wurtzite AlN in P63mc, B on Al's site next to O on N's site, charge -1, C1 but nearly Cs symmetry | RPBE at r2SCAN's lattice | average distance between the defect B atom and 3 neighboring N atoms: 1.659 angstrom | average distance between the defect O atom and 3 neighboring Al atoms: 1.830 angstrom